{"formula": "hexagonal La₂RbCsO₄", "sg": "P-6m2, hexagonal", "case": "(11-20) slab, 7.4 Å film", "xc": "hybrid DFT (HSE06)", "theoretical smallest direct gap [eV]": 2.695}
{"formula": "tetragonal Al₃NiCo₂", "sg": "P4/mmm, tetragonal", "case": "(110) slab, 8.0 Å film", "xc": "DFT (r2SCAN)", "surface energy [J/m2]": 2.14}
{"formula": "tetragonal PtFe₂Mn", "sg": "I4/mmm, tetragonal", "case": "(100) slab, 3.6 Å film", "xc": "DFT (r2SCAN)", "remark": "not the ground state", "work function [eV]": 4.24}
{"formula": "hexagonal Zn₃Ni₂Y", "sg": "P6/mmm, hexagonal", "xc": "MS1", "density of states within about 0.4 eV of the Fermi level [states/eV per atom]": 0.570}
{"formula": "α′-InAg₃", "case": "(111) slab, 7.2 Å film", "xc": "DFT (r2SCAN)", "mean distance to the nearest neighbour [Å]": 2.939, "distance between the film's outermost nuclei [Å]": 5.231, "shortest distance between two atoms [Å]": 2.930}
{"formula": "trigonal Ga₆SbAs₅", "sg": "P31m, trigonal", "case": "neutral Cuᵢ defect, 36-atom cell, from the pure elements", "xc": "DFT (r2SCAN)", "remark": "doubtful", "defect formation energy [eV]": 2.02}
{"formula": "monoclinic Sr₂SbSnP", "sg": "P2₁/m, monoclinic", "xc": "DFT (r2SCAN)", "remark": "doubtful", "hole mass (harmonic mean over directions) [m_e]": 2.028}
{"formula": "Cs4F3Br", "sg": "Pmmm", "xc": "DFT-LDA", "energy of formation [eV/atom]": -2.76}
{"formula": "trigonal TlScGeCl₆", "sg": "P312, trigonal", "case": "(11-20) slab, 6.7 Å film", "xc": "DFT-LDA", "remark": "doubtful: it includes the strain energy of another functional's geometry", "surface energy [J/m2]": 0.24}
{"formula": "hexagonal Au₂Nb", "sg": "P6/mmm, hexagonal", "case": "Ni_Au defect, 1 in 18", "xc": "DFT (r2SCAN)", "density of states within about 0.4 eV of the Fermi level [states/eV per atom]": 0.327}
{"formula": "trigonal MoSiGe", "sg": "P3₂12, trigonal", "xc": "DFT (r2SCAN)", "density [g/cm³]": 7.684, "mean distance to the nearest neighbour [Å]": 2.601, "lattice constant a [Å]": 4.695, "lattice constant c [Å]": 6.679, "mean distance from Si to its 10 nearest neighbours [Å]": 2.667, "mean distance from Ge to its 10 nearest neighbours [Å]": 2.670}
{"formula": "tetragonal Zn₂CaSi₂", "sg": "I4/mmm, tetragonal", "case": "(100) slab, 6.3 Å film", "xc": "r2SCAN+D3(BJ)-ATM", "work function [eV]": 4.14}
{"formula": "Ru3CuAl2", "sg": "P-3m1", "case": "(10-10) surface, 14.5 Å film", "xc": "DFT (r2SCAN)", "work function [eV]": 4.69}
{"formula": "triclinic Cs₃FrH₄O₄", "sg": "P1, triclinic", "xc": "DFT-LDA", "remark": "doubtful: it includes the strain energy of another functional's geometry", "energy of formation [eV/atom]": -1.52}
{"formula": "anti-ThCr2Si2-type BiLa₂O₂", "case": "C_O defect, 1 in 10", "xc": "hybrid DFT (HSE06)", "substitution energy [eV]": 8.61}
{"formula": "trigonal VNb₂S₆", "sg": "P-31m, trigonal", "xc": "r2SCAN+D3(BJ)", "energy of formation [eV/atom]": -1.22}
{"formula": "monoclinic HgSn₂Pb₂S₅", "sg": "Cm, monoclinic", "case": "(010) slab, 8.3 Å film", "xc": "hybrid DFT (HSE06)", "ionization energy [eV]": 5.03}
{"formula": "rhombohedral SnZnO₃", "sg": "R32, rhombohedral", "xc": "SevenNet-l3i5 (machine-learned potential)", "bulk modulus [GPa]": 151}
{"formula": "orthorhombic AlTi₃B₄", "sg": "Pmmm, orthorhombic", "case": "neutral V_Ti defect (12-fold site), 32-atom cell, from the pure elements", "xc": "OFR2", "remark": "doubtful: it includes the strain energy of another functional's geometry", "defect formation energy [eV]": 5.07}
{"formula": "monoclinic Sn₆Te₃Se₂", "sg": "C2/m, monoclinic", "xc": "DFT (r2SCAN)", "volume [Å³/atom]": 30.2}
{"formula": "tetragonal MoW₂Nb₃", "sg": "P4mm, tetragonal", "case": "(110) slab, 6.8 Å film", "xc": "HSE12+SOC", "density of states within about 0.2 eV of the Fermi level [states/eV per atom]": 0.778}
{"formula": "ZrBi", "sg": "P4/nmm", "case": "(001) surface, 18.8 Å film", "xc": "DFT (PBEsol)", "surface energy [J/m2]": 0.33}
{"formula": "orthorhombic CrV", "sg": "Cmmm, orthorhombic", "case": "(010) slab, 4.1 Å film", "xc": "LDA (VWN)", "remark": "doubtful: it includes the strain energy of another functional's geometry", "surface energy [J/m2]": 3.24}
{"formula": "monoclinic AlGa₅P₄Sb₂", "sg": "Cm, monoclinic", "xc": "PET-MAD-S 1.6 (machine-learned potential)", "bulk modulus [GPa]": 66}